First-principles data

compound; symmetry; system; functional; result
ZrVRu2; P4/mmm, tetragonal; on the lattice of ZrTaRu2; LDA; "DOS within ~0.2 eV of EF 1.307 states/eV per atom; average vF 1.975 10⁵ m/s; largest local magnetic moment (spin contribution) 0.000 μ_B"
TiCo4Ga; F-43m, cubic; -; GGA-PBEsol; "DOS within ~0.2 eV of EF 1.312 states/eV per atom; spin polarization ratio near the Fermi energy -37.94 %; VRH shear modulus G 76.68 GPa; E_Hill 201.3 GPa; single-crystal elastic constant C11 266.3 GPa; single-crystal elastic constant C12 135.3 GPa"
RuNi; R-3m, rhombohedral; -; LDA; "DOS within ~0.2 eV of EF 1.293 states/eV per atom; average vF 3.778 10⁵ m/s"
Sc3Pd2Cu; P4/mmm, tetragonal; -; HSE03; "DOS within ~0.2 eV of EF 0.606 states/eV per atom; VRH shear modulus G 48.79 GPa; E_Hill 126.8 GPa; single-crystal elastic constant C11 178.6 GPa; single-crystal elastic constant C12 67.13 GPa; single-crystal elastic constant C13 71.51 GPa"
Hf2RuCu; Fm-3m, cubic; +1.6% uniaxial strain along [110]; r2SCAN+SOC; "DOS within ~0.2 eV of EF 0.653 states/eV per atom; average vF 3.648 10⁵ m/s; E(ε) − E(0) 1.947 meV/atom; uniaxial normal stress (compression negative) 2.366 GPa"
CrB-type nickel monoboride; -; -4.5% uniaxial strain along [010], other dimensions held; AM05; "DOS within ~0.2 eV of EF 0.275 states/eV per atom; average vF 4.593 10⁵ m/s; E(ε) − E(0) 29.50 meV/atom; uniaxial normal stress (compression negative) -28.61 GPa"
silicon ditelluride (SiTe2); Ibam, orthorhombic; at 6 GPa; rVV10; DOS within ~0.2 eV of EF 0.241 states/eV per atom
niobium tetrafluoride (NbF4); I4/mmm, tetragonal; +1% uniaxial strain along [100]; rVV10; "DOS within ~0.2 eV of EF 0.645 states/eV per atom; E(ε) − E(0) 1.043 meV/atom; uniaxial normal stress (compression negative) 2.595 GPa"
Pt5Zn; P4/mmm, tetragonal; -; r²SCAN; "DOS within ~0.2 eV of EF 1.169 states/eV per atom; unscreened plasma energy averaged over polarisation directions 6.563 eV; ωp (basal plane) 7.293 eV; Drude plasma energy ħω_p along the c axis 4.782 eV; bulk resistivity × MFP, directional mean 6.558 10⁻¹⁶ Ω m²; product of resistivity and electron mean free path in the ab plane 5.495 10⁻¹⁶ Ω m²"
Lu2Mn3NiSn4; C222, orthorhombic; on the lattice of Lu2Mn3NiGe4; v2-sregTM; "DOS within ~0.2 eV of EF 0.453 states/eV per atom; spin polarization ratio near the Fermi energy 7.27 %; largest local magnetic moment (spin contribution) 2.036 μ_B"
NbZn2Mg; P4/mmm; -; MS2; "DOS within ~0.2 eV of EF 0.457 states/eV per atom; average vF 4.400 10⁵ m/s"
WRu2Ag; Cmcm; -; LDA; DOS within ~0.2 eV of EF 1.032 states/eV per atom